First-principles data

| Compound | Symmetry | Method | Calculated smallest direct gap [eV] | Calculated band gap with SOC [eV] |
|---|---|---|---|---|
| BiZrO4 | P-1 | HSE06 | 2.11 | 2.11 |